Crystal	System	Functional	Remark	Oxygen-17 quadrupolar coupling C_Q [MHz]
amorphous InGaZnO4 of low density (4.75 g/cm³)	O atom (bonded to 2 In and 1 Zn at 1.89 to 2.09 Å), defect-free, quenched sample 3	LAK on r2SCAN geometries	such values missed their lab check; a learned potential made the glass	4.66